Simulation summary

[DFT (PBEsol)] Sr3Pd2Au3 [Cmcm, #63]: average volume per atom = 24.3 Å^3/atom
[Boltzmann equation in r2SCAN] Cs2Zn3F8 [C2/m]: r2SCAN Boltzmann-equation mean phonon linewidth relative to frequency at room temperature = 9.28 %
[r2SCAN+rVV10, for the best-conducting or the mean polarisation] Nb5Co [Cmmm, #65]: lowest plasmon energy for the electric field along the most conductive direction or averaged over directions = 13.46 eV
[hybrid DFT (HSE06)] BeCdGe2As4 [I-4, #82]: average volume per atom = 22.4 Å^3/atom
[DFT (r2SCAN)] K2AuSb [Cmcm]: average volume per atom = 34.0 Å^3/atom
[DFT (r2SCAN)] Zr2Te3 [P-31c, #163]: intermediate principal plasma energy normalized to the largest = 1, total solar absorptance of a smooth, flat surface = 59 %, T_vis (daylight, 10 nm thick film) = 45 %, plasmonic FOM (−Re ε/Im ε) at 633 nm = 0.00, reflectance (633 nm) = 38 %, reflectance difference between polarizations at 633 nm = 12 points
[DFT (r2SCAN)] LiSn4Se5 [I4/m, #87]: r.m.s. velocity on the Fermi surface = 5.84 10⁵ m/s
[r2SCAN, for the best-conducting or the mean polarisation] Sc2Si [Pnma] (remark: above a zero of ε1 at 0.58 eV that is too damped to count): lowest plasmon energy for the electric field along the most conductive direction or averaged over directions = 15.10 eV
[r2SCAN, with independent particles] YIr3B2 [P6/mmm, #191], gap: HSE06: absorber thickness for OD = 3 at λ = 193 nm = 63 nm, Re(ñ) of the film at 193 nm = 2.11, extinction coefficient κ of the film at a wavelength of 193 nm = 1.66
[DFT (r2SCAN)] Sc6ReO12 [R-3, #148] (remark: the magnetic order is undecided): max. atomic moment = 0.44 μ_B, μ0M = 0.00 T, min(E_non-FM) − EFM = 0.0 meV per magnetic atom
[r2SCAN+rVV10] Bi4Sb3Te [Pm, #6]: hyperbolic bandwidth = 0.00 eV, CIE 1976 a,b chroma = 1, L* = 94, a* value = 0.00, b* = -1, minimum ħω_p over polarizations = 4.32 eV
[DFT (r2SCAN)] Bi2OF4(510) surface [C2/c, #15]: γ_surf = 0.37 J m-2